DFT results

When palladium-site silver in Pd2Sn4Sb [R-3m] (1/8 substitution) is calculated with DFT-LDA (remark: doubtful: it includes the strain energy of another functional's geometry), the substitution energy E_sub is 1.28 eV.
When tin-site bismuth in Pd2CuSn [P4/mmm] (1/8 substitution) is calculated with r2SCAN meta-GGA (remark: doubtful), the substitution energy E_sub is 1.32 eV.
When lead-site gallium (site 2 of 7) in Pb7S3Se3Te [P1] (1/14 substitution) is calculated with r2SCAN meta-GGA, the substitution energy E_sub is 1.06 eV.
We ran DFT (PBEsol) on tin-site aluminum in SnWO5 [C2] (1/4 substitution) and found that its substitution energy E_sub is -1.56 eV.